* ScInN2 in P4/nmm, tetragonal: M06-SX calculated electronic band gap 1.9 eV
* cubic perovskite potassium tantalate, uniaxial [001] strain of +1.2%: SevenNet-l3i5 (machine-learned potential) E_strained − E_unstrained 2.193 meV per atom, σ_uniaxial (tensile > 0) 4.404 GPa
* Ca4As2ClI in R-3m: mBEEF formation energy per atom -1.7 eV per atom
* Hf2ZrN in Cmmm: MACE-MPA-0 (machine-learned potential) (remark: without LO-TO splitting) ω_max(Γ) 401 cm-1
* IrRu in Pmmn, orthorhombic: DFT (r2SCAN) atomic volume 14 Å3/atom
* CaLaCu4 in Imm2, orthorhombic, in the CaLaAu4 lattice: DFT-PBEsol minimum optical phonon frequency ω_min at the Γ point (imaginary modes negative) -27.08 cm-1
* InGa2BSb4 in Pm: MACE-MPA-0 (machine-learned potential) polycrystalline shear modulus in the Voigt-Reuss-Hill approximation 20.04 GPa, Hill-averaged Young's modulus 52.91 GPa, Poisson's ratio from the Hill-averaged bulk and shear moduli 0.320, hardness (Vickers, empirical estimate) 3.026 GPa, longitudinal wave velocity of the polycrystalline aggregate 3.704 km/s, transverse sound velocity vt of the polycrystalline aggregate 1.906 km/s
* YHSe2 in Pmn21, orthorhombic: DD-r2SCANH calculated electronic band gap 3.2 eV